At the r2SCAN level, monoclinic Y2(CN2)3 (C2/m, No. 12) shows an electron mass (at 3° from c) of 0.32 m_e, an electron mass (along b) of 2.4 m_e and an electron mass (at 3° from the normal to the bc plane) of 9.5 m_e.

According to r2SCAN, trigonal Li3CmBi2 (P-3m1, No. 164) has a site moments (Cm) of 6.93 μB and a site moments (Bi) of -0.04 μB.

At the r2SCAN level, Sr2CuIn (Amm2) shows a reflectance (450 nm) of 49 %, a reflectance (550 nm) of 54 %, a reflectance (633 nm) of 54 % and a reflectance (650 nm) of 56 %.

According to r2SCAN, tetragonal Ni2RuZnC (P4/mmm, No. 123) has a states at the Fermi level of 0.16 per eV per atom.